Simulation summary

KAl(CO3)2 in C2/c was studied in r²SCAN+rVV10, where its modulus of elasticity in shear equals 33 GPa and its Young's modulus E equals 88 GPa.
PaBC in I41/amd was studied in r²SCAN, where its modulus of elasticity in shear equals 135.6 GPa and its Young's modulus E equals 338 GPa.
CrIrO4 in Cmmm was studied in r²SCAN+U, where its modulus of elasticity in shear equals 113 GPa and its Young's modulus E equals 293 GPa.
Within r²SCAN, PdAu2In3 in Cmcm is found to have a modulus of elasticity in shear of 19 GPa and a Young's modulus E of 52 GPa.
Within r²SCAN, Ru2SiP in P21 (no spin) is found to have a modulus of elasticity in shear of 50 GPa and a Young's modulus E of 135 GPa.
NaOCN (sodium cyanate) in P2_12_12_1 was studied in PBE, where its modulus of elasticity in shear equals 7 GPa and its Young's modulus E equals 19 GPa.
Within r²SCAN, Ti4VAlTe2 in I4/mcm is found to have a modulus of elasticity in shear of 61 GPa and a Young's modulus E of 155 GPa.
Within r²SCAN+U, FeSbO4 (iron antimonate) in P2/c is found to have a modulus of elasticity in shear of 97.9 GPa and a Young's modulus E of 252 GPa.
ScV2GeB4 in P3m1 was studied in r²SCAN, where its modulus of elasticity in shear equals 159 GPa and its Young's modulus E equals 376 GPa.
Within r²SCAN, Co9Ga8Ge2 in R-3m (nonmagnetic calculation) is found to have a modulus of elasticity in shear of 71 GPa and a Young's modulus E of 189 GPa.
Within r²SCAN, CoBeSi in Pnma is found to have a modulus of elasticity in shear of 73 GPa and a Young's modulus E of 189 GPa.
PrFe4Si2 in Cmmm was studied in PBE, where its modulus of elasticity in shear equals 77.2 GPa and its Young's modulus E equals 185 GPa.
Within r²SCAN, Ta2CN in P4/mmm is found to have a modulus of elasticity in shear of 189 GPa and a Young's modulus E of 481 GPa.
LiScZnP2 in P3m1 was studied in r²SCAN, where its modulus of elasticity in shear equals 62 GPa and its Young's modulus E equals 149 GPa.
VCr2Ge2 in Pbcm was studied in r²SCAN, where its modulus of elasticity in shear equals 67 GPa and its Young's modulus E equals 158 GPa.
layered Li2MnO3 in C2/m was studied in r²SCAN, where its modulus of elasticity in shear equals 91 GPa and its Young's modulus E equals 220 GPa.
TiW4C5 in R-3m was studied in r²SCAN, where its modulus of elasticity in shear equals 264 GPa and its Young's modulus E equals 641 GPa.
LiScGe in P6_3mc was studied in r²SCAN, where its modulus of elasticity in shear equals 62 GPa and its Young's modulus E equals 145 GPa.
Within r²SCAN, ThNi2Si2 in I4/mmm is found to have a modulus of elasticity in shear of 82 GPa and a Young's modulus E of 210 GPa.
Ti15Ga2Sn3 in R3m was studied in PBE, where its modulus of elasticity in shear equals 19 GPa and its Young's modulus E equals 54 GPa.
Within r²SCAN, WRu2B in C2/m is found to have a modulus of elasticity in shear of 157 GPa and a Young's modulus E of 408 GPa.
Within PBE, HoPd2Ge2 in I4/mmm is found to have a modulus of elasticity in shear of 32.5 GPa and a Young's modulus E of 89 GPa.
Within PBE, perovskite YTiO3 in Pnma is found to have a modulus of elasticity in shear of 78 GPa and a Young's modulus E of 205 GPa.
TiTaNi6 in P-6m2 was studied in r²SCAN, where its modulus of elasticity in shear equals 97 GPa and its Young's modulus E equals 256 GPa.
Sm4YbNi2B6 in R-3m was studied in r²SCAN, where its modulus of elasticity in shear equals 64.2 GPa and its Young's modulus E equals 155 GPa.
TiCrP in P-62m was studied in r²SCAN, where its modulus of elasticity in shear equals 132.9 GPa and its Young's modulus E equals 329 GPa.
Within r²SCAN, PdAgCd2 in P4/mmm is found to have a modulus of elasticity in shear of 20 GPa and a Young's modulus E of 58 GPa.
Within r²SCAN, LuNiGe in Pnma is found to have a modulus of elasticity in shear of 69 GPa and a Young's modulus E of 176 GPa.
Ni6Ge2Si in P-62m was studied in PBE, where its modulus of elasticity in shear equals 38.1 GPa and its Young's modulus E equals 105 GPa.
Pd6Al2Ge in P-62m was studied in r²SCAN, where its modulus of elasticity in shear equals 38.5 GPa and its Young's modulus E equals 107 GPa.
Within PBE, Sm2Zn7 in Cmcm is found to have a modulus of elasticity in shear of 17.3 GPa and a Young's modulus E of 48 GPa.
Ti2Ru4SiB in P4/mmm was studied in r²SCAN, where its modulus of elasticity in shear equals 106 GPa and its Young's modulus E equals 281 GPa.